Crystal & Space group & System & Functional & Result \\
\hline
monoclinic C6H8N2O2 & P21/c, No. 14 & at a pressure of 3 GPa & r2SCAN+D3(BJ) & longest distance from C to its first shell of neighbours 1.470 Å; change in volume -12.31 % \\
triclinic C34H20F4O2 & P-1, No. 2 & at a pressure of 6 GPa & r2SCAN+D3(BJ) & longest distance from C to its first shell of neighbours 1.440 Å; change in volume -18.41 % \\
V2Cr2C3 & C2/m & +1.5% biaxial strain in the (001) plane & r2SCAN & longest distance from C to its first shell of neighbours 2.085 Å; strain normal to the (001) plane -0.754 % \\
C6H16O4P2 & P-1 & - & HSE06+D3 & longest distance from C to its first shell of neighbours 1.095 Å \\
C4H12Si & Pnma & at 4 GPa & HSE06+D3 & longest distance from C to its first shell of neighbours 1.088 Å; change in volume -21.91 % \\
monoclinic C2H2N6O4 & P21/c, No. 14 & at a pressure of 6 GPa & r2SCAN+D3(BJ) & longest distance from C to its first shell of neighbours 1.427 Å; change in volume -17.71 % \\
orthorhombic CH3Cl & Cmc21, No. 36 & at a pressure of 6 GPa & HSE06+D3 & longest distance from C to its first shell of neighbours 1.083 Å; change in volume -27.15 % \\
orthorhombic Hf5ZrC2P2 & Amm2, No. 38 & under biaxial strain of +1.5% in the (100) plane & r2SCAN & longest distance from C to its first shell of neighbours 2.323 Å; strain normal to the (100) plane -0.975 % \\
C14H24Si2 & C2/m & at 1 GPa & HSE06+D3 & longest distance from C to its first shell of neighbours 1.217 Å; change in volume -7.649 % \\
monoclinic C9H6CrO3 & P21/m, No. 11 & at a pressure of 2 GPa & HSE06+D3 & longest distance from C to its first shell of neighbours 1.163 Å; change in volume -11.36 % \\
Sn4Ge10SiC & P1 & -2.25% biaxial strain in the (001) plane & r2SCAN & longest distance from C to its first shell of neighbours 2.254 Å; strain normal to the (001) plane 1.604 % \\
CO2-III & Cmce, No. 64 & +1.2% strain applied along the [100] axis & HSE06+D3 & longest distance from C to its first shell of neighbours 1.162 Å \\